Calculations on LiCu₇Ga₈O₁₆ in C2/m with r2SCANh yield a net moment of 0.00 μB per atom. Calculations on Li₁₂Fe₄SbO₃(HPO₄)₃(PO₄)₄(OH) in P1 with r2SCAN+U (remark: the magnetic order is undecided) yield a net moment of 0.00 μB per atom. With HSE06, we obtain for Ba₄Ga₆O₁₃ in Iba2 a net moment of 0.00 μB per atom. With r2SCAN, we obtain for indium(III) fluoride in C2/m a net moment of 0.00 μB per atom.